We ran DFT-r2SCAN on Nb7FeLi24O28 (space group P1) (remark: the magnetic order is undecided) and found that its largest local moment is 3.38 μB, its μ0M is 0.00 T and its energy gain of the FM state over the most stable alternative spin configuration is -1 meV per magnetic atom.